At the DFT-r2SCAN level, B2 AuZn (Pm-3m) shows an interband ε2 (3 eV) of 11 and an interband ε2 (5 eV) of 3.6. At the r²SCAN+rVV10 shifted to the HSE06 gap level, S (C2221) shows an onset of direct absorption at 1 per μm of 2.80 eV, a theoretical onset above band gap of 0.18 eV, an onset of direct absorption at 10 per μm of 2.94 eV, a direct absorption at 589 nm of 0.00 per μm and an efficiency of an ideal solar cell 0.5 μm thick by direct absorption of 6.5 %. At the DFT-r2SCAN level, Co2NiIr (I-4m2) shows a sizes of spin moments (with spin-orbit coupling, Co) of 2.06 μB, a sizes of spin moments (with spin-orbit coupling, Ni) of 0.75 μB, a sizes of spin moments (with spin-orbit coupling, Ir) of 0.86 μB and a net spin moment (with spin-orbit coupling) of 5.45 μB per formula unit. According to r²SCAN+rVV10, CH3CoNa3O7P2 (P21/m) has a field gradient Vzz (Co) of 11.3 ×10²¹ V/m², a field gradient's asymmetry (Co) of 0.94, a quadrupole coupling size (Co) of 115 MHz, a highest NQR line (Co) of 22.3 MHz, a field gradient Vzz (C) of -0.39 ×10²¹ V/m² and a field gradient's asymmetry (C) of 0.56. According to DFT-r2SCAN, Ti3Cu2Zn (P4/mmm) has a shear modulus of 51.2 GPa, a Young's modulus of 136 GPa, a Poisson ratio of 0.33, a density of 6.31 g/cm³, a hydrostatic bulk modulus of 130 GPa and a universal anisotropy index of 2.2. At the r²SCAN+rVV10 level, Rb2CeSnSe4 (P2/m) shows a hole mass (at 4° from a) of 0.53 m_e, a hole mass (along b) of 2.5 m_e and a hole mass (at 4° from the normal to the ab plane) of 7.2 m_e. According to DFT-r2SCAN, Na4NpTa3N8 (R-3m) has a spin polarisation of current of 100 %. According to DFT-r2SCAN, Mg8Sn3Ge (Pm-3m) has a mean Bader charge (Mg) of 1.53 e, a mean Bader charge (Sn) of -3.05 e and a mean Bader charge (Ge) of -3.05 e.